1. hydroxylated wurtzite ZnO(0001) surface with 5.6 OH per nm² in bridge sites, surface Zn atom (bonded to 3 O, and to O of the adsorbate; 1.3 Å below the adsorbate-free surface's top heavy atom) beside intact adsorbed CO, adsorbed at an areal density of 0.92/nm²: r2SCAN+rVV10 (remark: the slab has an unscreened polarization field; a bond of the surface opens) shortest Zn-O bond distance 1.96 angstrom, max. Zn-O bond distance 2.01 angstrom, length of the Zn-O bond to the adsorbed species 2.07 angstrom